DFT results

Compound, Symmetry, Theory, Result
orthorhombic NbIrZn₂, Pmmn, r2SCAN, formation energy -0.37 eV/atom
tetragonal Hf₃Pt₄Bi₄, I4̄2m, r2SCAN, "electrons per atom (filled shells, Hf 5d) 2.9; band centre from the valence band top (filled shells, Hf 5d) -2.70 eV; electrons per atom (filled shells, Pt 5d) 8.9; band centre from the valence band top (filled shells, Pt 5d) -3.88 eV; electrons per atom (filled shells, Bi 6s) 1.7; band centre from the valence band top (filled shells, Bi 6s) -11.36 eV"